ScMoN3 in Ama2, +4.5% equibiaxial strain in (100) / rMS-RPBEl / volume: 14.1 Å³ per atom